{"formula": "K2SrZn2O4", "sg": "C2/m", "xc": "r2SCAN shifted to the HSE06 gap", "absorption threshold for vertical transitions at α = 1 μm⁻¹ [eV]": 3.60, "calculated E_onset − Eg [eV]": 0.08, "absorption threshold for vertical transitions at α = 10 μm⁻¹ [eV]": 4.60, "direct absorption coefficient at 589 nm [per μm]": 0.00, "η_max of an ideal 0.5 μm thick solar cell (direct transitions only) [%]": 0.8}